1. RhO(EtCp) adsorbed on Rh(100): rev-vdW-DF2 (remark: a bond is so stretched that an adsorbate may be little more than its pieces) shortest Rh(adsorbate)–Rh(surface) bond length 2.58 Å, shortest C-Rh distance (adsorbate C, surface Rh) 2.09 Å, shortest O-Rh distance (adsorbate O, surface Rh) 1.90 Å, length of the longest C-C bond within the adsorbed species 1.52 Å, Rh–H bond distance in the adsorbate 1.95 Å, C–H bond distance in the adsorbate 1.15 Å